PdCu2Sn2 [P-6m2] by PET-OMat-S (machine-learned potential) → elastic constant C44 21.89 GPa, Poisson's ratio (Hill average) 0.367, longitudinal speed of sound in a polycrystal 3.989 km/s, transverse speed of sound in a polycrystal 1.828 km/s, elastic Debye temperature 231.6 K